* monoclinic Ca3 Mg1 N1 (P2_1/m, monoclinic): DFT (r2SCAN) theoretical VBM–CBM gap 0.00 eV
* cubic Cs1 Li3 S4 Ti1 (P-43m, cubic): r2SCANh theoretical VBM–CBM gap 3.84 eV
* triclinic ordered ReSe1.5S0.5 (P-1, triclinic): DD-r2SCANH with spin-orbit coupling theoretical VBM–CBM gap 1.48 eV
* cubic ordered Mg0.5Cd0.5Cr2O4 (F-43m, cubic): r2SCAN+U theoretical VBM–CBM gap 2.88 eV
* orthorhombic F7 Rh1 (Imm2, orthorhombic): hybrid DFT (HSE06) theoretical VBM–CBM gap 1.65 eV
* orthorhombic potassium tetrabromomercurate (Pbam, orthorhombic): hybrid DFT (HSE06) theoretical VBM–CBM gap 2.91 eV
* cubic ordered Cs0.5K0.5F (Fd-3m, cubic): hybrid DFT (HSE06) theoretical VBM–CBM gap 7.50 eV
* orthorhombic As2 Cs2 Mn1 Tc1 (Pccm, orthorhombic): r2SCAN+rVV10 theoretical VBM–CBM gap 0.00 eV
* hexagonal As1 Rb1 Zn1 (P-6m2, hexagonal): DFT (r2SCAN) theoretical VBM–CBM gap 0.64 eV
* monoclinic ordered CsGa0.5Al0.5H3 (C2/m, monoclinic): hybrid DFT (HSE06) theoretical VBM–CBM gap 1.47 eV
* Pt5Sn (Cmmm): DFT-PBE theoretical VBM–CBM gap 0.00 eV
* orthorhombic palladium(II) chloride (Immm, orthorhombic): hybrid DFT (HSE06) theoretical VBM–CBM gap 2.03 eV
* monoclinic B1 P1 Pt2 S2 (P2_1, monoclinic): hybrid DFT (HSE06) theoretical VBM–CBM gap 0.93 eV
* tetragonal H4 Mg2 Pd1 (I-42m, tetragonal): r2SCANh theoretical VBM–CBM gap 1.55 eV
* RuReO6 (R-3): DFT (r2SCAN) theoretical VBM–CBM gap 0.00 eV
* rhombohedral F6 Hg1 W1 (R-3, rhombohedral): hybrid DFT (HSE06) theoretical VBM–CBM gap 1.65 eV
* monoclinic ordered Y2MgSe1.5S2.5 (Cm, monoclinic): DFT (r2SCAN) theoretical VBM–CBM gap 1.94 eV
* BiScS2I2 (P21/m): hybrid DFT (HSE06) theoretical VBM–CBM gap 2.60 eV
* Tl2MgSnTe4 (I-42m): hybrid DFT (HSE06) theoretical VBM–CBM gap 0.95 eV
* monoclinic Bi1 La1 O3 (P2_1/m, monoclinic): hybrid DFT (HSE06) theoretical VBM–CBM gap 4.01 eV
* orthorhombic Au1 Cs2 Sb1 (Cmcm, orthorhombic): hybrid DFT (HSE06) theoretical VBM–CBM gap 1.69 eV
* monoclinic C2 Cl5 N1 (P2_1/m, monoclinic): r2SCAN+D4 theoretical VBM–CBM gap 4.79 eV
* monoclinic I1 Os1 Se1 (P2_1/c, monoclinic): hybrid DFT (HSE06) theoretical VBM–CBM gap 0.31 eV
* triclinic B1 K1 O6 Si2 (P1, triclinic): hybrid DFT (HSE06) theoretical VBM–CBM gap 6.49 eV
* MgCuAs (Pnma): hybrid DFT (HSE06) theoretical VBM–CBM gap 0.14 eV
* monoclinic Fe1 Mn4 Sb5 (C2/c, monoclinic): DFT (r2SCAN) theoretical VBM–CBM gap 0.00 eV
* hexagonal iron trialuminide (P6_3/mmc, hexagonal): DFT (r2SCAN) theoretical VBM–CBM gap 0.00 eV
* orthorhombic Li1 Mn1 S4 Sn1 (Imma, orthorhombic): DFT-PBE theoretical VBM–CBM gap 0.00 eV
* Mn7SiO12 (P42/nmc): hybrid DFT (HSE06) theoretical VBM–CBM gap 1.92 eV
* SnTa2O6 (C2/c): hybrid DFT (HSE06) theoretical VBM–CBM gap 3.06 eV
* cubic Mg1 Ru2 Ta1 (Fm-3m, cubic): DFT-PBE theoretical VBM–CBM gap 0.00 eV
* tetragonal Ba1 F6 Pb2 (I4/mmm, tetragonal): hybrid DFT (HSE06) theoretical VBM–CBM gap 5.42 eV